{"formula": "BaSrInSn", "sg": "Amm2", "xc": "r2SCAN meta-GGA", "interband ε2 (3 eV)": 9.8, "interband ε2 (5 eV)": 5.2}
{"formula": "Zr2MoGa", "sg": "P4/mmm", "xc": "r2SCAN meta-GGA", "mean Bader charge (Zr) [e]": 1.16, "mean Bader charge (Mo) [e]": -1.16, "mean Bader charge (Ga) [e]": -1.15}